According to PBEsol0, ScCdGaC2 (P-4m2) has a theoretical band gap of 1.64 eV.
According to DFT-PBE, a (112̄0)-oriented film of CoPt (~8 Å thick ({110} of the parent cubic lattice)) has a theoretical band gap of 0.00 eV.
At the HSE06@PBE level, a (100) slab of magnesium metasilicate (C2/m) (slab thickness = 18.9 Å) shows a theoretical band gap of 6.27 eV. Measurements on bulk MgSiO3 (enstatite, Pbca) find a band gap of 8.8 eV (300 K, normal-incidence specular reflectance).
At the LDA (VWN) level, GaAl (Aem2) shows a theoretical band gap of 0.00 eV.
According to DFT-PBEsol, hafnium orthosilicate (P2₁/c) has a theoretical band gap of 3.08 eV. Measurements on HfSiO4 (amorphous) find a band gap of 6.0 eV.
At the DFT-PBE level, a (010) slab of Ni₂GeSi (Pmn2₁) (slab thickness = 10.8 Å) shows a theoretical band gap of 0.00 eV.
According to DFT-PBE, a (001) slab of diamond cubic silicon (Fd3̄m) (H-capped slab of thickness 12.3 Å) has a theoretical band gap of 1.12 eV. Experimentally, bulk Si (adamantine, Fd-3m) has a band gap of 1.12 eV (300 K).
According to HSE06@PBE, a (100) slab of SrCdSbF (P4/nmm) (slab thickness = 4.4 Å) has a theoretical band gap of 0.89 eV.